GGA-PBEsol gives YGa2ScN4 (No. 25) a median of the optical transition energies of 5.430 eV.